* rhombohedral BiO3Ru (R3c): PBE volume per atom 12.3 Å³ per atom
* orthorhombic BaSeTe (Fmmm), biaxially strained by -0.5% in the (010) plane: PBEsol volume per atom 33.9 Å³ per atom